Simulation summary

Task: estimate the Stillinger-Weber (force field) result for Zn₆S₅Te (P3m1).
Answer: lowest optical phonon at the zone centre (negative if imaginary) 38.19 cm⁻¹

Task: estimate the SevenNet-l3i5 (machine-learned potential) result for a sheet of InOCl (+2.4% biaxial strain in its plane).
Answer: lowest optical phonon at the zone centre (negative if imaginary) 71.01 cm⁻¹

Task: estimate the SevenNet-l3i5 (machine-learned potential) result for CuGaF4 (R-3m).
Answer: lowest optical phonon at the zone centre (negative if imaginary) -33.83 cm⁻¹

Q: What does MACE-MPA-0 (machine-learned potential) give for Zn₇SnS₄Se₄ (Cmmm)?
A: The lowest optical phonon at the zone centre (negative if imaginary) is -111.1 cm⁻¹.